At the r²SCAN+rVV10 level, Ba2LaTe3 (P-3m1) shows an absolute value of the nuclear quadrupole coupling constant of lanthanum of 5.22 MHz and a position of the highest-frequency peak in the lanthanum NQR spectrum of 1.12 MHz.
According to r²SCAN+rVV10, RbKHg2Cl6 (C2/c) has an absolute value of the nuclear quadrupole coupling constant of potassium of 2.68 MHz and a position of the highest-frequency peak in the potassium NQR spectrum of 1.39 MHz.
According to r²SCAN+rVV10, Cs3BaSr2Cl9 (P-3m1) has an absolute value of the nuclear quadrupole coupling constant of strontium of 4.29 MHz and a position of the highest-frequency peak in the strontium NQR spectrum of 0.714 MHz.
According to r²SCAN+rVV10, monoclinic Pb4O2SCl2 (C2/m, no. 12) has an absolute value of the nuclear quadrupole coupling constant of sulfur of 10.1 MHz, a position of the highest-frequency peak in the sulfur NQR spectrum of 5.07 MHz, a Cl-site Vzz of -1.65 ×10²¹ V/m², a quadrupole asymmetry parameter for chlorine of 0.53, an absolute value of the nuclear quadrupole coupling constant of chlorine of 3.25 MHz and a position of the highest-frequency peak in the chlorine NQR spectrum of 1.70 MHz.